ZrSnO3 (R-3, #148); r2SCAN; density 4.70 g/cm^3; E_hull (compound itself excluded from the hull) 136 meV/atom; cohesion energy 6.16 eV/atom
LiMgInO3 (Imm2); r2SCAN; density 5.25 g/cm^3; E_hull (compound itself excluded from the hull) 14 meV/atom; cohesion energy 4.65 eV/atom
Ca4Nb6O19 (I23, #197); r2SCAN+rVV10; density 4.35 g/cm^3; E_hull (compound itself excluded from the hull) 135 meV/atom; cohesion energy 6.62 eV/atom
FeCoB2 (Pmc21, #26); r2SCAN; density 7.27 g/cm^3; E_hull (compound itself excluded from the hull) 41 meV/atom; density of states at the Fermi energy 0.32 per eV per atom
Tl2SrSe2 (P-3m1, #164); r2SCAN; density 6.53 g/cm^3; cohesion energy 3.41 eV/atom
Mg2InSn3 (Cmmm, #65); r2SCAN; density 5.84 g/cm^3; E_hull (compound itself excluded from the hull) 128 meV/atom; cohesion energy 2.60 eV/atom; density of states at the Fermi energy 0.41 per eV per atom
Na4MgSi2Se6 (C2); r2SCAN; density 3.50 g/cm^3; E_hull (compound itself excluded from the hull) -15 meV/atom; cohesion energy 3.48 eV/atom; vs observed: density 3.506 g/cm³ (monoclinic, from X-ray cell)
ThCo2Al10 (Cmcm, #63); r2SCAN; density 5.08 g/cm^3; E_hull (compound itself excluded from the hull) 18 meV/atom; cohesion energy 4.29 eV/atom; density of states at the Fermi energy 0.41 per eV per atom
Sc2Ti2O7 (C2/m, #12); r2SCAN+U+rVV10; density 3.45 g/cm^3; E_hull (compound itself excluded from the hull) 35 meV/atom
ZnGa2GeN4 (I-42m); r2SCAN; density 6.07 g/cm^3; E_hull (compound itself excluded from the hull) 6 meV/atom; cohesion energy 4.23 eV/atom
Mg3Pd4Bi (Im-3m, #229); r2SCAN+rVV10; density 8.74 g/cm^3; E_hull (compound itself excluded from the hull) 50 meV/atom; cohesion energy 3.77 eV/atom; density of states at the Fermi energy 0.38 per eV per atom
BiTe (P-3m1, #164); r2SCAN+D4; density 7.92 g/cm^3; E_hull (compound itself excluded from the hull) 4 meV/atom; density of states at the Fermi energy 0.02 per eV per atom; vs observed: density 8.16 g/cm³ (tsumoite, natural mineral, directly measured)
Lu3AlO6 (P21/m, #11); r2SCAN+rVV10; density 8.75 g/cm^3; cohesion energy 7.18 eV/atom
Sr2PtGa (R3m, #160); r2SCAN; density 5.37 g/cm^3; E_hull (compound itself excluded from the hull) 6 meV/atom; cohesion energy 3.77 eV/atom; density of states at the Fermi energy 0.84 per eV per atom
SrCuScTe3 (Pnma, #62); r2SCAN; density 5.71 g/cm^3; cohesion energy 4.06 eV/atom
Ti2VIn (P4/mmm, #123); r2SCAN; density 6.24 g/cm^3; E_hull (compound itself excluded from the hull) -21 meV/atom; cohesion energy 4.30 eV/atom; density of states at the Fermi energy 0.67 per eV per atom